| Compound | Symmetry | System | Theory | Remark | Result |
|---|---|---|---|---|---|
| the reaction Si3H8* → SiH3SiH2SiH2* + H* on Si-terminated CoSi2(111) precovered with 3.4 (EtCp) per nm² | - | 1.49 nm² cell | RPBE//rev-vdW-DF2 | the layer has a lower arrangement that the search missed; the barrier may be too high, as the path starts above the reactants' lowest state | Ea,app (from the gas-phase reactant) 2.78 eV |
| wurtzite AlN | - | native Al interstitial, net magnetization 1 μB (q = 0), 0 μB (q = -1), metastable geometry for q = 0 | HSE06 | - | trap level Et − Ev (0/−1) 4.89 eV; trap depth Ec − Et (0/−1) 0.71 eV |
| amorphous In-Ga-Zn-O (In:Ga:Zn = 3:1:1) | - | mean spectrum of 64 random O atoms, undefected, smeared by 1 eV, with the energy correction that puts the ZnO peak at its measured position | LAK with a full core hole on r2SCAN geometries | such values missed their lab check; a learned potential made the glass | O K-edge XANES onset energy at σ = 0.25 Mb 531.70 eV; spectral centroid Ec of the oxygen K-edge absorption in the range 528 to 548 eV 538.38 eV; O K-edge NEXAFS peak position (1st of 2) 533.9 eV; O K-edge photoabsorption peak location (no. 2 of 2) 537.7 eV |
| Al3 Sc1 | Pm-3m | L12 phase, under P = 4 GPa, tensile loading along [111], remaining stress components relaxed, stress and strain referred to the hydrostatically compressed state | r²SCAN | - | transverse strain ε_[1-10] under an applied tensile strain of 15% -1.5 % |
| methyl-terminated OSG (SiCOH) with Me/Si = 1.0 (Si22C22O33H66 cell) | - | one Cl2 molecule, at the migration bottleneck of one glass model, centred 1.17 Å from the nearest atom before gas insertion, tightest contact 2.51 Å from guest Cl to host H | transition-state theory on r2SCAN+rVV10 | not checked against measurements; the glass is a bond-switching model; for the intact gas, which may also react with the glass; one of the path's saddles is unconfirmed, so the barrier may be too low; the top is approximate, as no saddle converged; uncertain by an order of magnitude or more; a real film may be far more permeable | log10 permeability coefficient (mol m⁻¹ s⁻¹ Pa⁻¹) for that cell at 25 °C, dilute gas -22.4; log10 permeability coefficient (mol m⁻¹ s⁻¹ Pa⁻¹) for that cell at 200 °C, dilute gas -19.8; log10 permeability coefficient (mol m⁻¹ s⁻¹ Pa⁻¹) for that cell at 400 °C, dilute gas -18.5 |
| near-interfacial arsenic vacancy in the HfO2/GaAs(110) system | - | 7.1 Å into the GaAs from interface 1, the upper (110) face of GaAs against HfO2, site bonded to 4 Ga | HSE06 | one site in one model; a metastable level; the defect moves or rebonds away from this site; this method missed its lab check | vertical CTL from q = -2 to q = -3 with respect to the GaAs VBM 1.14 eV; Franck-Condon shift in the final state of the -2 → -3 charge transition 0.43 eV; vertical CTL from q = -3 to q = -2 with respect to the GaAs VBM 0.53 eV; Franck-Condon shift in the final state of the -3 → -2 charge transition 0.18 eV; mass-weighted structural difference between the equilibrium geometries in charge states -2 and -3 6.8 amu^½ Å |
| hydroxylated (111) surface of bixbyite-type In2O3, bearing 3.4 bridging OH groups per square nanometre | - | reaction O-H* + ZrCp(NMe2)3 → O-Zr(C5H5)(NMe2)2* + HNMe2 (first ligand exchange), surface cell area 1.78 nm² | r2SCAN+rVV10 | not checked against measurements | adsorption energy before reaction (negative if bound) -1.71 eV; reaction energy after desorption of the gaseous product, relative to the separated reactants -0.91 eV; reaction energy ΔE, separated reactants → separated products, at the most favorable site found -2.00 eV; reaction energy ΔE, separated reactants → adsorbed products (before desorption) -1.87 eV; desorption energy of the gas-phase product 0.96 eV |
| amorphous In-Zn-O with In:Zn = 2:1 | - | In atom (bonded to 6 O; 3.60 Å from the defect) at interstitial H (charge -1; as H on metal; nearest metals In at 1.8 Å, In at 1.9 Å, Zn at 2.9 Å, In at 3.0 Å and In at 3.2 Å) | LAK on r2SCAN geometries | such values missed their lab check, which had only other elements; a learned potential made the glass; usually not the lowest form at this charge | quadrupole coupling constant C_Q of ¹¹⁵In 107 MHz |
| protolytic elimination of H2 from SiH2I2 + HBr to form SiHBrI2 in the gas phase | - | - | ωB97M-V//ωB97X-D3(BJ) | - | Eckart transmission coefficient for the highest-energy transition state at 100 °C 1.5; Eckart transmission coefficient for the highest-energy transition state at 200 °C 1.3; Eckart transmission coefficient for the highest-energy transition state at 300 °C 1.2; Eckart transmission coefficient for the highest-energy transition state at 400 °C 1.1 |
| 4H-SiC | - | Ir substituting for Si, 4H polytype, charge 0, spin 1/2, on the hexagonal site of Si, about Cs symmetry, nucleus: Si with 4 C at 1.88 to 1.89 Å, 3.11 Å from the atom with the most spin | r2SCAN on HSE06 geometries | the isotropic part lacks core polarization | ²⁹Si a_iso -30.1 MHz; axial component b of the ²⁹Si hyperfine tensor (A∥ = a + 2b) -1.62 MHz |
| monoclinic Ga2O3 | - | C substituting for O, charge -1, spin 1/2, on the O site with 3 Ga at a mean 1.87 Å, about Cs symmetry, nucleus: O with 3 Ga at 1.84 to 1.95 Å, 2.77 Å from the atom with the most spin | HSE06 | - | principal component of A(¹⁷O) with the smallest absolute value -24.2 MHz; principal component of A(¹⁷O) with the second-largest magnitude -24.3 MHz; ¹⁷O HFC principal value Aii (greatest in magnitude) -44.6 MHz; core spin-polarisation contribution to A_iso(¹⁷O) 5.16 MHz |
| SiO2 on Si(001) under 1.5% biaxial compression | - | Si atom (bonded to 1 H at 1.52 Å and 4 O at 1.70 to 1.72 Å; bonded to the added H; 5.4 Å into the amorphous SiO2 from the interface) at interstitial H (charge -1; 5.1 Å into the amorphous SiO2 from the interface) in a stack | PBEsol ΔSCF on HSE06 geometries | atoms' shifts narrowly missed their lab check; one small model of the interface; the frozen core made Si's shifts 12% too large in test molecules; includes this model's interface dipole | Si 2p core-level shift relative to the mean binding energy inside defect-free Si 1.94 eV; Si 2p binding energy shift due to initial-state effects, relative to the line averaged over the silicon interior before the defect is introduced -0.12 eV; screening contribution to the Si 2p binding-energy shift with respect to the average inside the silicon without the defect 2.06 eV |
| N1 V1 | P-6m2 | Ge diffusion via vacancies, substituting for V, as a complex with a vacant V site | PBEsol on r2SCAN geometries | the same calculation in r2SCAN missed its lab check; a structure wasn't relaxed in its final electronic state | Q at fixed vacancy concentration 2.39 eV |
| single B atom on free-standing 1H-WSe2 (monolayer), two Se vacancies, one per face, at the shortest possible distance | - | - | r2SCAN+rVV10 | bonds of the sheet break open; only between two bound sites, not for getting free; leaving the opening costs more | zero-point energy correction to the permeation barrier from the adsorption site -0.01 eV |
| BPSG dielectric containing three boron and two phosphorus atoms per 14 silicon atoms (represented by Si28B6P4O75) | - | reaction Si-O + HCl → Si-Cl + H-O of one molecule with one Si-O bond, one 1.61 Å bond taken as typical, in a 147° Si–O–Si linkage with 4 O on the attacked Si and 2 Si on the leaving-group O, reactant state with the molecule nearby | r2SCAN+rVV10 | the glass is a bond-switching model | internuclear distance r between the attacked silicon and the leaving oxygen 1.61 Å; distance between the attacked Si and the Cl of the molecule 4.15 Å; distance between the Cl of the molecule and the transferred H 1.31 Å; d(O_leaving–H_transferred) 5.65 Å |
| m-ZrO2 | - | H at an interstitial site complexed with La substituting for Zr, charge +1, spin 1/2, about C1 symmetry, nucleus: Zr with 7 O at 2.03 to 2.32 Å, 3.95 Å from the atom with the most spin | PBEsol on HSE06 geometries | a lower, rearranged state exists; the isotropic part lacks core polarization | Zr-91 spin-dipolar hyperfine constant A_dip (A∥ = A_iso + 2A_dip) -4.32 MHz |
| amorphous In-Ga-Zn oxide (In:Ga:Zn = 2:3:1) | - | O atom (bonded to 1 In, 1 Ga and 1 Zn at 1.84 to 2.04 Å), defect-free, quenched sample 7 | LAK on r2SCAN geometries | such values missed their lab check; a learned potential made the glass | ¹⁷O quadrupole coupling constant (C_Q) 4.18 MHz |
| Ti2AlN | P63/mmc | Y migration by the vacancy mechanism, on Al's site, paired with a vacancy of Al | r²SCAN | this method missed its lab check; an upper bound | Q at fixed vacancy concentration 0.41 eV |
| the reaction cyclo[C(CH3)(NCH3)N(CH3)SiH2]* → SiH2N(C(CH3)(NCH3))(CH3)* on Ni/Si-terminated NiSi(010) (axes b < a < c) | - | - | RPBE//rev-vdW-DF2 | a bond is so stretched that an adsorbate may be little more than its pieces; the barrier may be far too high, as the path may not begin at the reactant's lowest pose; the path may not begin at the reactant's pose | forward activation barrier from the adsorbed reactant 0.31 eV |
| bare rutile TiO2(110) | - | ordered monolayer of the carboxylic acid C7H6O2 (R-COOH → RCOO* + H*, R = phenyl, H* on a surface anion), 2.61 molecules per nm², 1 per cell | rev-vdW-DF2 | sensitive to the slab's thickness | mean molecule–substrate bond count 2 per molecule; mean d(O_mol–Ti_surf) 2.08 Å |
| step in which adsorbed cyclo[CH2CH2CH2CH2CH2] gives up H to the Al/Cu-terminated η2-CuAl(001) surface (axes b < c < a), leaving cyclo[CH2CH2CH2CH2CH]* | - | - | harmonic transition-state theory on r2SCAN+rVV10//rev-vdW-DF2 | the same calculation in rev-vdW-DF2 missed its lab check on barriers | base-10 logarithm of the forward reaction rate constant in s⁻¹ at 200 °C -0.3; base-10 logarithm of the forward reaction rate constant in s⁻¹ at 300 °C 1.8; base-10 logarithm of the forward reaction rate constant in s⁻¹ at 400 °C 3.3; log10 kb (s⁻¹ per site, unit coverages) at 300 °C 1.6; log10 of the reactive sticking probability at 300 °C -10.2 |
| amorphous In-Ga-Zn-O (In:Ga:Zn = 2:1:3) | - | O atom (neighbours Ga at 1.84 Å (which has 4 O), Zn at 2.01 Å (3 O), Zn at 2.07 Å (4 O), In at 2.23 Å (6 O); 2.29 Å from the defect) at an O vacancy (charge +2; the missing O was bonded to 1 Ga and 2 Zn; nearest metals Zn at 2.0 Å, Ga at 2.4 Å, Zn at 2.7 Å, Zn at 2.8 Å and Ga at 3.3 Å) | r2SCAN with a full core hole | such values missed their lab check; a learned potential made the glass; includes a lasting rearrangement of the glass | O K-edge absorption onset shift relative to the same atom without the defect 0.50 eV; O K-edge XAS centroid shift vs. the same atom in the defect-free structure -0.13 eV |
| clean hexagonal La2O3(0001) | - | F atom (bonded to 4 La of the surface) of reacted MoF6 (split into F5MoO (with O from the slab, on La) and F (on La)), coverage 0.83 × 10¹⁴ cm⁻² | r2SCAN+rVV10 | other products may be lower | length of the shortest bond from fluorine to surface lanthanum 2.46 Å; length of the longest bond from fluorine to surface lanthanum 2.56 Å; height along the surface normal, measured from the adsorbate-free slab's topmost heavy atom -1.0 Å |
| α-cristobalite SiO2(101) with 4.9 single silanols per nm² | - | band of the O-C stretch of CH3 bonded to O (mixed with the bend of OH bonded to Hf and Si; the lower in wavenumber of 2 such; one mode per cell) at the reacting site after the step O-Hf(OMe)3* + H2S → O-Hf(OMe)2(SH)* + MeOH (earlier: Hf(OMe)4 monomer binds at O-H and loses OMe as MeOH), 1.6 nm² cell | r2SCAN+rVV10 | such values missed their lab check in r2SCAN+rVV10; the product may have lower forms | harmonic normal-mode frequency 1101 cm^-1 |